Computed values

rutile TiO2 [P42/mnm], Br substituting for O, 12.5% Br by DFT-HSE06 (remark: doubtful) → calculated maximum gap around the Fermi energy 1.009 eV [experiment: undoped TiO2 (rutile, P42/mnm): band gap 3.0 eV]
orthorhombic ZrTiSi2 [#31], (100) face, 3.7-Å-thick slab by DFT-PBEsol → E_vac − E_F 4.08 eV
tetragonal Ir2Rh9Pt [#123], neutral H at an interstitial site (H(i)), periodic cell with 48 atoms by HSE03 (remark: doubtful: the result may have an error that comes from the set-up or the analysis) → density of states within about 0.4 eV of the Fermi energy 1.001 states/eV per atom
tetragonal Mg2CoH5 [#129], Fe dopant on a Co site (Fe(Co)), 1/8 substitution by DFT-HSE06 → unit cell dimension a 4.413 Å, lattice parameter c 6.477 Å, ⟨d⟩ from the doped site to its 5 NNs 1.572 Å, atomic volume change ΔΩ/Ω_0 0.176 %